Formula	Space group	System	Functional	Remark	⁶⁹Ga isotropic hyperfine coupling [MHz]	⁶⁹Ga anisotropic hyperfine parameter b (A∥ = a + 2b) [MHz]
wurtzite gallium mononitride	P63mc	interstitial F atom, charge 0, spin 1/2, about Cs symmetry, nucleus: Ga with 4 N at 1.93 to 1.95 Å, 4.1 Å from the atom with the most spin, mean of 2 alike	r2SCAN on HSE06 geometries	this charge is never the stable one; the isotropic part lacks core polarization; in a test radical the isotropic part was over 25% off the all-electron value	-4.15	1.93